Simulation summary

Within r2SCAN+U+rVV10, TiTl2O5 [Pnma, #62] is found to have a shear modulus of 43 GPa and a Young's modulus of 115 GPa.

AlBe2CuFe2 [P4/mmm, #123] was studied in DFT-r2SCAN, where its shear modulus equals 82 GPa and its Young's modulus equals 207 GPa.

Within DFT-r2SCAN, RuSb2O6 [P42/mnm] is found to have a shear modulus of 86 GPa and a Young's modulus of 225 GPa.

TaTiO4 [I4_1/a, #88] was studied in r2SCAN+U, where its shear modulus equals 106 GPa and its Young's modulus equals 275 GPa.

Within DFT-r2SCAN, BaNaPoBr [P4/nmm, #129] is found to have a shear modulus of 12 GPa and a Young's modulus of 31 GPa.

Cs8AuTl3In5Ga3 [R3c] was studied in r2SCAN+rVV10, where its shear modulus equals 8 GPa and its Young's modulus equals 21 GPa.

NaCl-type CdS was studied in r2SCAN+rVV10, where its shear modulus equals 40 GPa and its Young's modulus equals 105 GPa. Experiment gives CdS (hexagonal, P63mc) a shear modulus of 15 GPa (293 K, polycrystal average from single-crystal data) and a Young's modulus of 42 GPa (polycrystal, 293 K).

Within DFT-r2SCAN, BeF2 [I-42d, #122] is found to have a shear modulus of 16 GPa and a Young's modulus of 33 GPa.

InPd14Te [P4/mmm, #123] was studied in DFT-r2SCAN, where its shear modulus equals 41 GPa and its Young's modulus equals 113 GPa.

TiZrN2 [P4/mmm, #123] was studied in DFT-r2SCAN, where its shear modulus equals 172 GPa and its Young's modulus equals 427 GPa.

MoP2S2 [P6_3/mmc, #194] was studied in r2SCAN+rVV10, where its shear modulus equals 35 GPa and its Young's modulus equals 85 GPa.

Within DFT-r2SCAN, AgCs3I2 [P-3m1, #164] is found to have a shear modulus of 7 GPa and a Young's modulus of 17 GPa.

NiCo3Mn3Hf [R-3m, #166] was studied in DFT-r2SCAN, where its shear modulus equals 97 GPa and its Young's modulus equals 245 GPa.

NbMgLiO4 [P4_122, #91] was studied in DFT-r2SCAN, where its shear modulus equals 51 GPa and its Young's modulus equals 134 GPa.

Within DFT-r2SCAN, V4Ti3Zn9N16 [P-4, #81] is found to have a shear modulus of 64 GPa and a Young's modulus of 171 GPa.

Within DFT-r2SCAN, FeMnYB2 [I-4m2, #119] is found to have a shear modulus of 93 GPa and a Young's modulus of 224 GPa.